Calculated properties

- Au2 Br1 Cs3 (Immm), at 3 GPa: vdW-DF3-opt2 volume 37 Å³ per atom
- Ge2 Pb1 Sn1 (Pmc2<sub>1</sub>): HSE12 volume 30 Å³ per atom
- Ba2 Hf1 O6 Zr1 (Fm-3m), at 20 GPa: DFT-r2SCAN volume 13 Å³ per atom
- Cu1 H3 Sr1 (Cmc2<sub>1</sub>): DFT-PBEsol volume 12 Å³ per atom
- SrCaNCl (R-3m): SCAN+rVV10 volume 21 Å³ per atom
- Cd6 Mg1 Se1 Te6 (R3m): DFT-r2SCAN volume 34 Å³ per atom
- Au1 Cs2 Cu1 O4 (Amm2): DFT-r2SCAN volume 23 Å³ per atom
- Au1 Ba2 Cu1 O4 (P4/mmm), (100) in-plane biaxial strain of -2%: DFT-HSE06 volume 16 Å³ per atom